Calculated properties

Within r2SCAN, a Zn atom (neighbours O at 2.01, 2.01, 2.05 and 2.12 Å; nearest metal Ga at 2.68 Å; 2.0 Å from the defect) at an O vacancy (charge +1; the missing O was bonded to 2 Ga and 1 Zn; nearest metals Ga at 1.8 Å, Zn at 2.0 Å, Ga at 2.6 Å, Ga at 3.0 Å and Zn at 3.5 Å) in amorphous InGaZnO4 (cooled at 3 K/ps) (remark: not checked against measurements; a learned potential made the glass; the isotropic part lacks core polarization; this form is never the stable one in HSE06) is found to have a ⁶⁷Zn isotropic hyperfine parameter A_iso of 40.1 MHz, a principal value of A(⁶⁷Zn) with the smallest magnitude of 36.9 MHz, an intermediate-magnitude principal component of the zinc-67 hyperfine interaction of 37.6 MHz and a ⁶⁷Zn hyperfine principal value (largest in magnitude) of 45.7 MHz.